First-principles data

[r2SCAN+rVV10] ordered GaSe₀.₅S₀.₅ (space group C2/m), ultrathin sheet, 2 layers: electron affinity = 3.67 eV